Relaxed structures from a DFT study of these cases:
- an O vacancy with added H near the interface of amorphous Al2O3 on monolayer MoS2
- an O vacancy near the interface of amorphous Al2O3 on monolayer MoS2

They can include metastable forms and reference structures, such as a clean host or a free molecule. Learned potentials proposed many of the starting structures, and made any amorphous part.

A periodic cell (Al60H9Mo16O93S32, charge +1), relaxed in r2SCAN+rVV10:
210
Lattice="12.6898 0 0 0 10.9897 0 0 0 19.6064" pbc="T T T"
S 3.477 1.731 1.515
S 6.639 1.729 1.509
S 9.807 1.73 1.515
S 1.871 4.472 1.539
S 5.05 4.474 1.513
S 8.22 4.477 1.507
S 11.404 4.477 1.508
S 0.298 7.222 1.498
S 3.477 7.211 1.513
S 6.636 7.22 1.521
S 9.802 7.23 1.509
S 1.904 9.96 1.535
S 5.061 9.963 1.517
S 8.221 9.967 1.514
S 11.371 9.971 1.523
S 0.272 1.744 1.577
Mo 1.889 0.819 3.073
Mo 5.058 0.811 3.07
Mo 8.219 0.811 3.068
Mo 11.386 0.808 3.084
Mo 0.288 3.579 3.105
Mo 3.469 3.559 3.08
Mo 6.638 3.559 3.072
Mo 9.811 3.572 3.066
Mo 1.883 6.311 3.07
Mo 5.055 6.297 3.08
Mo 8.224 6.303 3.069
Mo 11.398 6.313 3.055
Mo 0.278 9.049 3.06
Mo 3.486 9.037 3.076
Mo 6.645 9.053 3.079
Mo 9.805 9.058 3.08
S 0.293 1.729 4.645
S 3.478 1.72 4.622
S 6.639 1.728 4.631
S 9.801 1.74 4.621
S 1.887 4.49 4.644
S 5.056 4.466 4.639
S 8.225 4.474 4.631
S 11.383 4.508 4.621
S 0.289 7.224 4.624
S 3.469 7.213 4.639
S 6.643 7.218 4.637
S 9.816 7.222 4.622
S 1.873 9.953 4.587
S 5.059 9.971 4.636
S 8.224 9.975 4.64
S 11.397 9.97 4.633
H 2.073 10.634 6.562
H 8.255 7.005 6.782
H 9.164 1.891 7.042
H 3.209 2.383 7.267
O 2.239 2.668 7.335
O 11.452 3.499 7.341
O 2.377 10.919 7.441
O 10.788 8.883 7.558
O 8.502 6.902 7.715
O 4.735 2.033 7.76
O 12.422 0.586 7.854
O 9.546 1.6 7.878
Al 10.35 7.262 7.93
O 0.92 8.861 7.869
Al 11.832 5.036 8.012
O 0.987 5.444 8.006
O 6.624 4.565 8.073
O 3.828 4.794 8.102
Al 1.41 1.303 8.211
Al 11.345 2.015 8.184
Al 12.114 9.789 8.175
Al 5.224 3.596 8.401
Al 1.143 7.181 8.422
O 2.916 7.595 8.395
Al 2.114 4.09 8.455
Al 2.689 9.436 8.486
O 4.609 9.884 8.456
Al 7.18 6.06 8.645
O 5.712 7.139 8.637
Al 5.199 0.624 8.684
Al 4.097 6.376 8.806
O 6.873 1.052 9.098
O 0.538 2.757 9.194
Al 8.583 1.374 9.379
Al 5.609 8.734 9.411
O 2.446 1.129 9.647
O 11.601 4.888 9.823
O 10.253 7.448 9.845
H 10.547 8.385 9.94
O 10.946 1.915 9.951
O 0.339 7.322 9.991
O 11.99 9.809 9.976
O 2.603 3.824 10.146
O 9.412 0.013 10.154
O 5.241 3.359 10.198
O 2.221 9.684 10.236
O 7.734 6.18 10.34
O 6.975 9.32 10.298
O 4.922 0.544 10.504
O 3.78 6.148 10.549
Al 1.666 2.392 10.631
O 8.055 2.548 10.628
Al 11.809 3.316 10.639
Al 11.274 0.265 10.799
Al 11.685 6.397 10.792
Al 6.232 1.923 10.861
O 4.715 8.565 10.919
Al 0.661 8.889 10.929
Al 3.191 0.177 10.972
Al 4.014 4.429 11.12
Al 8.307 10.105 11.143
O 0.246 0.799 11.369
Al 8.946 7.162 11.415
Al 3.506 7.537 11.666
O 0.504 3.194 11.823
Al 6.896 5.58 11.793
Al 5.692 9.934 11.797
O 9.277 8.831 11.871
O 7.119 0.152 12.042
O 10.585 3.558 12
O 10.306 6.221 12.007
O 2.661 1.677 12.123
Al 8.877 3.111 12.054
O 1.838 7.934 12.134
O 12.644 5.689 12.235
O 5.369 4.944 12.284
O 12.117 8.387 12.289
O 3.976 10.365 12.439
O 10.679 10.833 12.487
O 5.918 2.268 12.631
O 2.915 4.356 12.641
O 7.757 4.302 12.697
O 7.777 6.784 12.77
Al 0.794 1.503 12.884
Al 1.046 4.393 13.093
Al 10.978 4.946 13.081
Al 0.554 7.153 13.142
Al 10.685 9.142 13.131
O 8.867 1.81 13.211
O 6.254 8.993 13.23
O 4.068 7.101 13.342
Al 7.128 1.237 13.644
Al 3.249 2.684 13.629
Al 10.359 1.048 13.706
Al 6.12 3.802 13.704
O 1.469 0.017 13.78
Al 3.203 10.799 13.898
Al 3.433 5.567 14.037
O 12.044 1.534 14.056
O 1.512 2.834 14.123
O 1.61 5.855 14.134
Al 8.125 5.728 14.151
Al 4.957 8.36 14.214
O 12.216 4.337 14.285
O 9.686 4.861 14.308
O 4.369 3.872 14.498
O 9.496 8.618 14.497
O 12.16 7.132 14.639
O 3.783 1.278 14.675
O 6.914 2.608 14.836
O 6.575 5.242 14.823
Al 7.517 9.132 14.795
O 11.747 9.715 14.801
O 6.984 10.895 14.831
O 3.697 9.464 14.952
Al 0.296 10.92 15.074
O 9.82 0.408 15.208
Al 12.628 2.81 15.368
O 6.067 8.227 15.548
Al 0.092 5.626 15.662
O 3.682 5.856 15.831
O 8.471 6.566 15.763
Al 10.13 7.128 15.792
Al 9.95 4.345 16.033
Al 12.586 8.342 15.973
Al 10.049 9.792 16.051
O 0.522 1.265 16.24
O 10.834 2.809 16.194
O 1.169 9.604 16.158
Al 4.451 4.317 16.28
Al 4.115 1.417 16.433
O 11.044 5.678 16.397
O 0.708 4.096 16.464
Al 2.898 9.507 16.525
O 8.28 9.61 16.459
Al 7.062 2.739 16.604
Al 7.117 5.496 16.63
O 1.005 6.979 16.617
Al 7.098 0.009 16.679
Al 9.891 1.387 16.676
O 3.382 2.992 16.83
O 8.377 4.122 16.775
O 10.953 8.356 16.752
O 5.772 1.305 16.905
O 8.205 1.427 17.149
O 5.945 4.07 17.07
Al 2.675 6.601 17.131
O 3.023 0.183 17.209
Al 5.6 8.066 17.238
O 3.663 8.13 17.346
O 10.619 10.974 17.464
Al 1.992 3.805 17.623
Al 1.373 0.778 17.68
O 6.339 6.627 17.716
O 5.983 9.777 17.729
H 11.388 10.825 18.053
O 2.659 5.265 18.212
H 5.487 10.21 18.434
O 1.527 2.349 18.558
O 0.329 10.792 18.635
H 0.592 10.057 19.189
H 0.978 2.36 19.366

A periodic cell (Al60H9Mo16O93S32, charge +3), relaxed in HSE06+D3(BJ):
210
Lattice="12.6898 0 0 0 10.9897 0 0 0 19.6064" pbc="T T T"
S 4.723 1.023 1.521
S 7.894 1.033 1.526
S 11.065 1.041 1.542
S 3.146 3.791 1.516
S 6.313 3.782 1.512
S 9.482 3.785 1.528
S 12.651 3.795 1.547
S 1.557 6.547 1.534
S 4.726 6.532 1.521
S 7.896 6.531 1.519
S 11.071 6.544 1.528
S 3.142 9.273 1.542
S 6.305 9.272 1.527
S 9.484 9.284 1.523
S 1.564 1.018 1.563
S 12.657 9.271 1.565
Mo 3.152 0.112 3.079
Mo 6.307 0.113 3.064
Mo 9.479 0.12 3.069
Mo 12.647 0.123 3.083
Mo 1.57 2.877 3.063
Mo 4.731 2.866 3.051
Mo 7.888 2.869 3.062
Mo 11.068 2.871 3.072
Mo 3.146 5.62 3.062
Mo 6.306 5.61 3.057
Mo 9.489 5.623 3.059
Mo 12.661 5.634 3.068
Mo 1.559 8.364 3.087
Mo 4.73 8.354 3.075
Mo 7.897 8.368 3.055
Mo 11.058 8.365 3.076
S 1.553 1.046 4.589
S 4.734 1.04 4.601
S 7.887 1.034 4.596
S 11.056 1.046 4.612
S 3.157 3.79 4.587
S 6.302 3.78 4.596
S 9.473 3.796 4.588
S 12.678 3.794 4.586
S 1.561 6.53 4.612
S 4.73 6.521 4.606
S 7.895 6.535 4.583
S 11.069 6.535 4.612
S 3.149 9.272 4.622
S 6.315 9.274 4.606
S 9.469 9.28 4.604
S 12.646 9.28 4.614
H 2.133 0.061 6.566
H 10.543 3.961 6.557
H 8.189 7.08 6.814
H 8.607 1.208 6.908
H 3.015 2.502 7.347
O 11.121 3.643 7.267
O 2.027 2.821 7.372
O 2.096 0.124 7.529
O 9.058 1.596 7.664
O 4.467 2.28 7.753
O 8.164 7.174 7.776
O 12.051 0.788 7.855
O 0.537 9.016 7.907
O 10.21 9.414 7.906
Al 10.757 2.009 8.002
O 6.486 4.706 8.021
O 3.726 5.071 8.005
O 0.767 5.575 8.022
Al 1.024 1.516 8.188
Al 2.136 4.357 8.278
O 2.612 7.776 8.319
Al 11.781 9.979 8.309
Al 5.081 3.801 8.402
O 4.492 10.079 8.418
Al 12.072 4.543 8.496
Al 0.848 7.362 8.453
Al 2.45 9.597 8.465
Al 4.964 0.848 8.643
O 5.48 7.34 8.561
Al 6.911 6.209 8.66
Al 9.051 8.46 8.718
Al 3.884 6.653 8.758
O 6.624 1.246 9.108
O 0.144 3.054 9.07
Al 5.625 8.957 9.277
Al 8.378 1.695 9.417
O 7.43 9.175 9.522
O 10.194 2.438 9.598
O 1.741 1.304 9.758
O 11.238 4.965 9.924
O 12.623 7.441 9.948
O 2.385 4.08 9.992
O 9.76 7.471 9.965
O 11.894 10.105 10.105
O 9.165 0.249 10.227
O 5.01 3.663 10.204
O 2.068 9.793 10.211
O 4.427 0.973 10.359
O 7.301 6.317 10.386
O 3.546 6.438 10.493
Al 1.364 2.811 10.595
O 7.676 2.725 10.696
Al 11.281 3.237 10.803
Al 11.191 6.571 10.776
Al 2.813 0.447 10.9
Al 5.902 2.081 10.852
O 4.776 8.816 10.86
Al 0.347 8.944 10.937
Al 10.809 0.213 10.965
Al 7.994 10.172 10.967
Al 3.733 4.69 11.089
O 11.906 1.509 11.364
Al 8.604 7.296 11.427
O 6.646 0.086 11.633
Al 3.272 7.891 11.555
O 0.192 3.523 11.748
Al 6.508 5.759 11.848
O 8.86 8.993 11.922
Al 5.252 10.102 12.025
O 2.192 1.892 12.066
Al 8.438 3.278 12.145
O 10.154 3.681 12.122
O 9.922 6.387 12.125
O 1.541 8.108 12.052
O 12.255 5.915 12.238
O 11.801 8.583 12.322
O 4.965 5.152 12.367
O 3.55 10.559 12.355
O 2.573 4.513 12.534
O 10.306 10.89 12.629
O 5.632 2.352 12.652
Al 0.307 1.833 12.829
O 7.327 4.468 12.759
O 7.398 6.959 12.796
Al 0.683 4.667 13.07
Al 10.584 5.123 13.143
Al 0.243 7.331 13.129
O 8.436 1.884 13.202
O 3.769 7.371 13.206
Al 10.304 9.206 13.209
O 5.861 9.194 13.372
O 0.975 0.242 13.611
Al 2.814 2.906 13.617
Al 9.957 1.188 13.743
Al 6.766 1.52 13.809
Al 5.702 4.019 13.777
Al 2.719 10.974 13.817
Al 3.18 5.777 13.882
O 1.352 6.076 14.027
O 11.614 1.768 14.071
O 1.083 3.071 14.075
Al 7.735 5.924 14.194
O 11.846 4.584 14.314
Al 4.563 8.481 14.318
O 9.263 5.005 14.355
O 3.936 4.072 14.505
O 3.345 1.439 14.579
O 11.882 7.354 14.641
O 9.114 8.754 14.573
O 6.626 0.117 14.843
O 6.172 5.466 14.841
O 6.521 2.864 14.906
Al 7.134 9.331 14.865
O 3.274 9.657 14.878
O 11.329 9.931 14.869
Al 12.589 0.15 15.02
O 9.417 0.639 15.268
Al 12.191 3.032 15.379
O 3.45 6.24 15.63
O 5.686 8.461 15.637
Al 12.325 5.853 15.705
O 8.04 6.747 15.822
Al 9.651 7.38 15.914
Al 12.208 8.558 15.968
O 0.811 9.806 16.044
Al 9.497 4.57 16.089
Al 9.697 10.03 16.102
O 0.158 1.478 16.198
O 10.415 3.045 16.242
Al 3.724 1.599 16.335
Al 3.909 4.631 16.396
O 10.604 5.921 16.407
O 0.265 4.318 16.484
Al 2.515 9.729 16.477
O 7.91 9.832 16.49
O 0.64 7.159 16.637
Al 6.716 0.227 16.717
Al 9.478 1.62 16.729
Al 6.613 2.972 16.679
O 2.936 3.113 16.705
Al 6.654 5.702 16.661
O 7.927 4.339 16.848
O 10.587 8.572 16.798
O 5.362 1.499 16.872
Al 2.361 6.845 16.924
O 5.462 4.295 17.067
O 2.642 0.386 17.158
O 7.784 1.655 17.19
Al 5.216 8.296 17.315
O 3.28 8.367 17.313
O 10.213 0.222 17.52
Al 1.609 3.942 17.507
Al 1.002 0.989 17.651
O 2.6 5.339 17.784
O 5.921 6.84 17.774
O 5.615 10.012 17.788
H 11.023 0.086 18.052
H 5.076 10.491 18.422
O 1.137 2.57 18.539
O 12.654 10.955 18.538
H 0.156 10.331 19.237
H 0.567 2.702 19.308

A periodic cell (Al60H9Mo16O93S32, charge +3), relaxed in HSE06+D3(BJ):
210
Lattice="12.6898 0 0 0 10.9897 0 0 0 19.6064" pbc="T T T"
S 1.533 1.081 1.6
S 4.691 1.082 1.565
S 7.861 1.092 1.566
S 11.028 1.106 1.578
S 6.275 3.848 1.551
S 9.452 3.848 1.559
S 3.11 3.851 1.562
S 12.618 3.851 1.583
S 1.525 6.601 1.574
S 4.693 6.593 1.568
S 7.863 6.591 1.571
S 11.038 6.596 1.57
S 3.113 9.331 1.585
S 6.276 9.328 1.579
S 9.448 9.34 1.577
S 12.626 9.326 1.597
Mo 3.116 0.172 3.121
Mo 6.275 0.174 3.109
Mo 9.448 0.189 3.11
Mo 12.615 0.185 3.111
Mo 1.531 2.934 3.106
Mo 4.696 2.925 3.093
Mo 7.86 2.936 3.092
Mo 11.03 2.936 3.113
Mo 3.111 5.679 3.107
Mo 6.271 5.668 3.104
Mo 9.457 5.672 3.104
Mo 12.629 5.687 3.11
Mo 1.526 8.421 3.123
Mo 4.697 8.413 3.123
Mo 7.861 8.424 3.112
Mo 11.034 8.418 3.115
S 1.514 1.1 4.636
S 4.698 1.099 4.642
S 7.856 1.11 4.635
S 11.029 1.111 4.647
S 3.118 3.847 4.631
S 6.273 3.836 4.634
S 9.438 3.846 4.638
S 12.637 3.85 4.632
S 7.866 6.582 4.629
S 9.449 9.345 4.642
S 12.619 9.349 4.639
S 1.525 6.589 4.654
S 4.694 6.579 4.654
S 11.039 6.587 4.653
S 3.111 9.332 4.663
S 6.279 9.337 4.656
H 1.815 10.608 6.683
H 8.162 7.016 6.786
H 8.545 1.554 6.899
H 9.838 9.51 6.863
H 3.03 2.416 7.337
O 11.173 3.527 7.252
O 2.049 2.697 7.402
O 0.073 8.687 7.636
O 1.982 10.843 7.603
O 9.078 1.558 7.7
O 8.08 7.188 7.74
O 12.06 0.699 7.833
O 4.516 2.263 7.759
O 10.034 9.455 7.817
Al 10.793 2.013 7.933
O 6.454 4.701 7.938
O 3.67 5.045 8.012
O 0.778 5.49 8.046
Al 1.039 1.409 8.236
O 2.541 7.827 8.244
Al 11.779 9.933 8.247
Al 2.102 4.253 8.321
Al 5.055 3.821 8.381
Al 12.068 4.394 8.4
Al 0.759 7.3 8.376
O 4.625 10.069 8.402
Al 5.05 0.864 8.649
Al 6.844 6.182 8.621
O 5.41 7.318 8.553
Al 2.851 9.586 8.551
Al 3.785 6.65 8.729
Al 8.928 8.392 8.761
O 6.682 1.205 9.103
O 0.27 2.982 9.131
Al 5.682 8.896 9.319
Al 8.4 1.584 9.412
O 7.446 9.123 9.551
O 10.394 2.093 9.704
O 1.824 1.168 9.784
O 11.258 4.81 9.883
O 12.574 7.352 9.934
O 9.789 7.457 9.913
O 2.465 3.982 10.017
O 11.831 10.053 10.033
O 9.148 0.101 10.127
O 5.081 3.744 10.197
O 7.29 6.323 10.331
O 2.481 9.664 10.271
O 4.51 1.015 10.35
O 3.433 6.513 10.465
Al 1.429 2.711 10.617
O 7.758 2.691 10.662
Al 11.167 6.401 10.699
Al 10.817 0.383 10.814
Al 5.931 2.16 10.84
Al 11.416 3.159 10.8
Al 2.95 0.422 10.946
O 4.9 8.802 10.888
Al 0.047 8.807 10.976
Al 8.03 10.131 11.024
Al 3.723 4.757 11.078
O 12.134 1.415 11.372
Al 8.629 7.247 11.405
Al 3.142 8.1 11.451
O 6.716 0.048 11.719
O 0.268 3.5 11.764
Al 6.51 5.765 11.807
O 8.889 8.931 11.928
O 9.865 6.167 11.97
O 1.38 8.191 12.031
O 2.291 1.873 12.093
Al 8.478 3.274 12.128
O 10.234 3.54 12.127
Al 5.351 10.029 12.095
O 12.217 5.875 12.234
O 11.636 8.501 12.339
O 4.952 5.228 12.359
O 3.665 10.556 12.409
O 2.583 4.547 12.529
O 10.274 10.97 12.508
O 5.649 2.382 12.627
O 7.327 4.457 12.698
O 7.432 6.939 12.751
Al 0.396 1.803 12.866
Al 0.713 4.656 13.071
Al 10.613 5.047 13.104
Al 0.177 7.308 13.138
O 3.674 7.486 13.121
O 8.435 1.912 13.219
Al 10.258 9.302 13.195
O 5.913 9.104 13.431
Al 2.867 2.926 13.624
O 1.054 0.248 13.665
Al 9.985 1.226 13.702
Al 6.766 1.525 13.798
Al 5.718 4.043 13.76
Al 3.183 5.853 13.796
Al 2.795 0.003 13.851
O 1.339 6.105 13.995
O 11.662 1.748 14.066
O 1.136 3.072 14.089
Al 7.763 5.928 14.158
O 11.868 4.561 14.31
O 9.284 4.989 14.314
Al 4.541 8.437 14.342
O 3.96 4.119 14.484
O 3.415 1.466 14.594
O 9.105 8.816 14.571
O 11.832 7.33 14.652
O 6.601 0.127 14.845
O 6.201 5.49 14.807
O 11.363 9.933 14.793
O 6.511 2.876 14.89
Al 7.113 9.332 14.898
O 3.294 9.668 14.915
Al 12.612 0.157 15.028
O 9.447 0.636 15.223
Al 12.213 3.028 15.38
O 3.489 6.33 15.548
Al 12.322 5.845 15.71
O 5.665 8.472 15.676
O 8.076 6.768 15.768
Al 9.698 7.383 15.863
Al 12.216 8.567 15.944
Al 9.507 4.569 16.063
O 0.806 9.818 16.074
Al 9.68 10.035 16.085
O 0.168 1.489 16.213
O 10.426 3.046 16.21
Al 3.926 4.677 16.335
Al 3.747 1.625 16.354
O 10.608 5.912 16.404
O 0.277 4.323 16.485
Al 2.518 9.758 16.503
O 7.902 9.861 16.502
Al 6.676 5.735 16.637
O 0.65 7.167 16.597
Al 6.713 0.254 16.722
Al 9.491 1.62 16.689
Al 6.621 3 16.661
O 2.961 3.145 16.68
O 7.937 4.363 16.819
O 10.598 8.591 16.764
O 5.38 1.533 16.902
Al 2.379 6.887 16.863
O 5.473 4.337 17.025
O 2.647 0.418 17.17
O 7.803 1.68 17.152
O 3.278 8.387 17.334
Al 5.221 8.315 17.351
O 10.225 0.227 17.486
Al 1.643 3.969 17.487
Al 1.01 1.026 17.675
O 2.639 5.377 17.695
O 5.96 6.862 17.774
O 5.615 10.037 17.811
H 11.027 0.099 18.032
O 1.175 2.616 18.546
H 5.1 10.512 18.466
O 12.65 0.016 18.561
H 0.617 2.759 19.323
H 0.141 10.397 19.277

A periodic cell (Al60H9Mo16O93S32, charge +1), relaxed in HSE06+D3(BJ):
210
Lattice="12.6898 0 0 0 10.9897 0 0 0 19.6064" pbc="T T T"
S 0.474 7.193 1.55
S 0.449 1.713 1.622
S 3.648 1.703 1.559
S 6.815 1.699 1.558
S 9.986 1.697 1.565
S 2.05 4.444 1.584
S 5.227 4.443 1.561
S 8.399 4.444 1.556
S 11.58 4.446 1.558
S 3.651 7.182 1.558
S 6.812 7.188 1.565
S 9.978 7.198 1.558
S 2.067 9.933 1.574
S 5.235 9.935 1.561
S 8.399 9.936 1.562
S 11.547 9.936 1.576
Mo 2.064 0.788 3.099
Mo 5.23 0.781 3.096
Mo 8.397 0.779 3.096
Mo 11.563 0.773 3.113
Mo 0.464 3.548 3.131
Mo 3.645 3.528 3.107
Mo 6.815 3.529 3.1
Mo 9.99 3.539 3.098
Mo 2.059 6.282 3.098
Mo 5.229 6.268 3.105
Mo 8.4 6.271 3.096
Mo 11.574 6.282 3.084
Mo 0.456 9.018 3.094
Mo 3.657 9.01 3.097
Mo 6.819 9.023 3.103
Mo 9.979 9.024 3.111
S 0.47 1.697 4.647
S 3.65 1.691 4.629
S 6.814 1.697 4.638
S 9.983 1.706 4.626
S 5.231 4.438 4.643
S 8.402 4.442 4.639
S 2.064 4.463 4.648
S 11.562 4.478 4.63
S 0.465 7.192 4.633
S 3.645 7.187 4.642
S 6.818 7.188 4.639
S 9.989 7.187 4.631
S 2.054 9.924 4.599
S 5.232 9.94 4.637
S 8.396 9.942 4.646
S 11.571 9.933 4.644
H 2.059 10.702 6.583
H 8.31 7.024 6.791
H 8.803 1.519 6.938
H 3.232 2.337 7.305
O 2.272 2.67 7.344
O 11.399 3.397 7.272
O 2.259 10.959 7.493
O 9.306 1.466 7.75
H 11.3 6.201 7.708
O 8.508 6.923 7.73
O 10.741 8.934 7.651
O 12.314 0.61 7.833
O 4.73 2.083 7.774
O 0.866 8.841 7.897
Al 11.049 1.893 7.987
O 6.684 4.595 8.036
O 3.939 4.862 8.033
O 1.063 5.395 8.044
Al 1.28 1.38 8.202
Al 10.225 7.415 8.216
Al 12.089 9.805 8.243
Al 12.212 4.451 8.342
Al 5.31 3.626 8.402
Al 2.327 4.142 8.367
Al 1.1 7.16 8.449
O 2.869 7.606 8.409
O 4.548 9.934 8.427
Al 2.606 9.457 8.502
Al 7.168 6.096 8.649
O 5.699 7.194 8.594
Al 5.182 0.661 8.685
Al 4.105 6.432 8.796
O 6.837 1.109 9.138
O 0.507 2.922 9.129
Al 8.579 1.423 9.419
Al 5.535 8.777 9.379
O 2.204 1.175 9.695
O 10.67 1.933 9.742
O 11.565 4.693 9.946
O 10.141 7.153 9.919
O 0.215 7.275 9.963
O 12.057 9.936 10.029
O 2.71 3.881 10.063
O 5.288 3.433 10.194
O 2.146 9.715 10.239
O 9.313 10.977 10.169
O 6.87 9.381 10.271
O 7.619 6.21 10.351
O 4.806 0.632 10.457
O 3.798 6.18 10.528
Al 1.685 2.595 10.601
O 8.021 2.573 10.659
Al 11.064 0.244 10.768
Al 11.739 3.027 10.757
Al 11.536 6.294 10.764
Al 3.096 0.23 10.936
Al 6.211 1.939 10.863
O 4.624 8.613 10.874
Al 0.573 8.828 10.912
Al 4.06 4.481 11.122
Al 8.209 10.08 11.153
O 12.443 1.264 11.339
Al 8.969 7.129 11.358
Al 3.451 7.561 11.637
O 0.559 3.344 11.794
Al 6.863 5.628 11.821
Al 5.603 9.971 11.757
O 9.194 8.817 11.861
O 7.019 0.194 11.997
O 2.552 1.725 12.077
Al 8.819 3.114 12.098
O 10.555 3.432 12.088
O 10.239 6.155 12.099
O 1.77 7.905 12.071
O 12.576 5.72 12.246
O 5.339 4.995 12.317
O 12.08 8.44 12.316
O 3.898 10.426 12.387
O 10.587 10.825 12.491
O 5.851 2.3 12.618
O 2.902 4.388 12.605
O 7.708 4.319 12.698
Al 0.691 1.64 12.837
O 7.77 6.798 12.776
Al 1.017 4.477 13.094
Al 10.943 4.892 13.1
Al 0.475 7.173 13.12
Al 10.596 9.135 13.09
O 8.781 1.785 13.211
O 6.192 9.03 13.167
O 4.017 7.149 13.306
O 1.353 0.072 13.636
Al 7.052 1.254 13.622
Al 3.186 2.728 13.6
Al 10.302 1.069 13.688
Al 6.078 3.824 13.698
Al 3.095 10.84 13.832
Al 3.413 5.601 13.999
O 11.983 1.576 14.058
O 1.46 2.886 14.1
Al 8.118 5.713 14.128
O 1.59 5.905 14.104
Al 4.909 8.414 14.16
O 12.192 4.368 14.3
O 9.637 4.775 14.316
O 4.322 3.891 14.475
O 9.449 8.641 14.481
O 3.688 1.302 14.625
O 12.111 7.158 14.639
O 6.85 2.617 14.818
O 6.555 5.25 14.811
Al 7.489 9.149 14.759
O 11.686 9.756 14.807
O 6.938 10.902 14.79
O 3.637 9.513 14.874
Al 0.234 10.972 14.998
O 9.783 0.448 15.202
Al 12.58 2.844 15.373
O 6.024 8.259 15.485
Al 0.038 5.66 15.667
O 8.468 6.553 15.732
O 3.654 5.88 15.789
Al 10.108 7.153 15.769
Al 12.543 8.39 15.938
Al 9.902 4.361 16.046
Al 10.018 9.819 16.013
O 1.145 9.641 16.055
O 0.502 1.287 16.195
O 10.799 2.833 16.227
Al 4.413 4.343 16.248
Al 4.07 1.44 16.374
O 11 5.697 16.389
O 8.242 9.636 16.419
O 0.668 4.127 16.461
Al 2.859 9.534 16.454
Al 7.058 0.028 16.63
Al 7.012 2.755 16.58
Al 7.083 5.505 16.598
O 0.965 7.018 16.594
Al 9.845 1.408 16.67
O 10.914 8.383 16.732
O 3.347 3.013 16.79
O 8.329 4.129 16.782
O 5.721 1.315 16.856
O 5.898 4.087 17.047
O 8.152 1.442 17.124
Al 2.637 6.626 17.077
O 2.994 0.2 17.153
Al 5.563 8.086 17.172
O 3.626 8.159 17.272
O 10.57 0.006 17.458
Al 1.352 0.797 17.63
Al 1.968 3.828 17.591
O 6.305 6.657 17.657
O 5.949 9.788 17.681
H 11.338 10.841 18.034
O 2.634 5.292 18.16
H 5.449 10.219 18.378
O 1.518 2.362 18.521
O 0.352 10.783 18.593
H 0.655 10.151 19.241
H 1.015 2.357 19.352
